Simulation summary

compound  symmetry  case  theory  remark  change in unrelaxed cleavage energy per Rh atom with respect to the pristine crystal [eV]  ideal cleavage strength (rigid separation, estimated at the opening where the r2SCAN stress peaks) [GPa]  relative change in cohesive strength vs. the pure crystal (estimated at the r2SCAN peak-stress separation) [%]
Ru  P63/mmc  cleavage through a sheet of Rh on Ru sites in the (0001) plane, 3.95 Rh per nm² or 1 per 4 primitive cells of the plane, neutral cell, cut between atomic planes 2.13 Å apart  RPBE on rescaled r2SCAN geometries  not checked against measurements  -0.41  33.6  -3.8